DFT results

At the rev-vdW-DF2 level, SiHI₂(ads) on TiSi₂(111) (C54 phase, Si-terminated, precovered with CH₃ at 10.3 × 10¹⁴ cm⁻²) (1.36 nm² surface supercell) (remark: the surface itself rearranges; includes a transfer of charge that depends on the cell, and is probably overstated; the layer has a lower arrangement that the search missed; may include a further rebuilding of the surface) shows a longest intra-adsorbate I-Si bond length of 2.62 Å and a Si–H bond length in the adsorbate of 1.52 Å.